Calculated properties

[harmonic transition-state theory on r2SCAN+rVV10//rev-vdW-DF2] Al(N(CH3)2)3 + TiF4 → Al(N(CH3)2)3F + TiF3 (all species adsorbed, γ-TiAl(110), Al termination) (remark: the same calculation in rev-vdW-DF2 missed its lab check on barriers; the energy of spin polarization is rev-vdW-DF2's; the slab's lower magnetic state isn't used): common logarithm of the rate constant of the back reaction in s⁻¹ per site, at 300 °C and unit coverages = 9.3
[harmonic transition-state theory on rev-vdW-DF2] dissociation of adsorbed NiF into adsorbed Ni and adsorbed F on Ni/Si-terminated NiSi(111) (remark: this method missed its lab check on barriers; no saddle was found on the path): common logarithm of the rate constant of the back reaction in s⁻¹ per site, at 300 °C and unit coverages = 4.5
[harmonic transition-state theory on optB88-vdW//rev-vdW-DF2] Br atom transfer from adsorbed Al(CH3)2BrCl to the Al-terminated Al3Ti(110) surface, leaving Al(CH3)2Cl* (remark: the same calculation in rev-vdW-DF2 missed its lab check on barriers; an adsorbate has partly split): common logarithm of the rate constant of the back reaction in s⁻¹ per site, at 300 °C and unit coverages = 9.3
[harmonic transition-state theory on optB88-vdW//rev-vdW-DF2] the reaction Mo(NH)(CO)2* → Mo(CO)2* + NH* on Mo/N-terminated β-Mo2N(001) (remark: the same calculation in rev-vdW-DF2 missed its lab check on barriers; the surface itself rearranges): common logarithm of the rate constant of the back reaction in s⁻¹ per site, at 300 °C and unit coverages = 3.9
[harmonic transition-state theory on optB88-vdW//rev-vdW-DF2] reaction Al(CH3CH(CH2)CH3)(Cp)* → Al(CH3CH(CH2)CH3)* + (Cp)* on Al-terminated θ-CuAl2(001) (remark: the same calculation in rev-vdW-DF2 missed its lab check on barriers; the path may not begin at the reactant's pose; no saddle was found on the path): common logarithm of the rate constant of the back reaction in s⁻¹ per site, at 300 °C and unit coverages = 10.9
[harmonic transition-state theory on rev-vdW-DF2] Cl atom transfer from adsorbed SiCl3N(CH3)2 to the Si-terminated Mo3Si(110) surface, leaving SiCl2N(CH3)2* (remark: this method missed its lab check on barriers): common logarithm of the rate constant of the back reaction in s⁻¹ per site, at 300 °C and unit coverages = -1.5, common logarithm of the reaction probability per molecule striking the surface from the gas at 300 °C = -3.5
[harmonic transition-state theory on RPBE//rev-vdW-DF2] SiFI3* → SiFI2* + I* step on the Si-terminated RhSi(011) slab (MnP prototype, axes b < a < c) (remark: no saddle, as the path falls straight to the products): common logarithm of the rate constant of the back reaction in s⁻¹ per site, at 300 °C and unit coverages = 0.5, common logarithm of the reaction probability per molecule striking the surface from the gas at 300 °C = -7.9
[harmonic transition-state theory on RPBE//rev-vdW-DF2] the reaction Ti(N(CH3)2)2Cl2* → Ti(N(CH3)2)2Cl* + Cl* on Si-terminated C54-TiSi2(111): common logarithm of the rate constant of the back reaction in s⁻¹ per site, at 300 °C and unit coverages = 6.6, common logarithm of the reaction probability per molecule striking the surface from the gas at 300 °C = -18.5
[harmonic transition-state theory on r2SCAN+rVV10//rev-vdW-DF2] reaction Co(CH3CH(CH3)NCHCHNC(CH3)CH3)(iPr-dad)* → Co(iPr-dad)* + CH3CH(CH3)NCHCHNC(CH3)CH3* on Al/Co-terminated CoAl(110), iPr-dad: 1,4-diisopropyl-1,4-diazabutadiene (remark: the same calculation in rev-vdW-DF2 missed its lab check on barriers; the energy of spin polarization is rev-vdW-DF2's; the barrier may be far too high, as the path may not begin at the reactant's lowest pose; the slab's lower magnetic state isn't used): common logarithm of the rate constant of the back reaction in s⁻¹ per site, at 300 °C and unit coverages = -5.6
[harmonic transition-state theory on RPBE//rev-vdW-DF2] the reaction IrH(PF3)4* → Ir(PF3)4* + H* on Ir(111) (remark: no saddle, as the path falls straight to the products; further bonds break past the saddle): common logarithm of the rate constant of the back reaction in s⁻¹ per site, at 300 °C and unit coverages = 10.8, common logarithm of the reaction probability per molecule striking the surface from the gas at 300 °C = -18.9
[harmonic transition-state theory on r2SCAN+rVV10//rev-vdW-DF2] surface decomposition of SiBrI2* to SiI2* + Br* on the Si termination of tetragonal-phase MoSi2(112) (remark: the same calculation in rev-vdW-DF2 missed its lab check on barriers; a pose with a barely broken bond is lower; the surface itself rearranges): common logarithm of the rate constant of the back reaction in s⁻¹ per site, at 300 °C and unit coverages = 3.3
[harmonic transition-state theory on r2SCAN+rVV10//rev-vdW-DF2] reaction NiCl2* + Si* → NiCl* + SiCl* on Si-terminated NiSi2(111) (remark: the same calculation in rev-vdW-DF2 missed its lab check on barriers; the path may rise further; the barrier may be too low, as DFT didn't follow the whole path; only an estimate, as no saddle converged): common logarithm of the rate constant of the back reaction in s⁻¹ per site, at 300 °C and unit coverages = 6.9